Simulation summary

Calculations on HfPt₂S₈Sn [#12] with rev-vdW-DF2 (remark: doubtful) yield a conduction-band effective mass of 0.37 m_e.
Calculations on Hg3ZnSeSTe2 [Cm] with PBEsol yield a mean Se–neighbor distance (4 nearest neighbors) of 2.649 Å and a mean S–neighbor distance (4 nearest neighbors) of 2.505 Å.